Computed values

InAl$_4$P$_4$As [R3m], neutral vacant As site (VAs), 40-atom cell, from the pure elements; SevenNet-l3i5 (machine-learned potential); formation energy E$_f$ 3.78 eV